Calculated properties

ordered Cu3Si0.5Ge0.5 (Pmm2, #25), 1 + 1 superlattice; r2SCAN; mean distance from Si to its 12 nearest neighbours 2.556 Å